ordered Mo₀.₂₅W₀.₇₅Co₂ in P4̄m2 was studied in DFT-HSE06, where its computed bandgap energy equals 0.00 eV.
GeO₄Sr₂ in Fddd (+1.6% [100] uniaxial strain, lateral dimensions fixed) was studied in DFT-HSE06, where its computed bandgap energy equals 5.13 eV.